Cu2Al2S3Te [C2] by r2SCAN => hole effective mass (harmonic mean over directions) 0.552 m_0
KTl2TaO4 [Cm] by AK13 => hole effective mass (harmonic mean over directions) 1.326 m_0
Mg2SnGeAs4 [I-4] by r2SCAN => hole effective mass (harmonic mean over directions) 0.205 m_0, Hill-averaged shear modulus GH 27.21 GPa, E_VRH 70.40 GPa, max. Γ phonon freq. (computed cell) 299.5 cm^-1, E_mix (ref. MgGeAs2 and MgSnAs2, both I-42d) 3.863 meV atom⁻¹, isotropic Poisson ratio (VRH) 0.294
LiIrSe2 [P-3m1] by LDA => hole effective mass (harmonic mean over directions) 0.497 m_0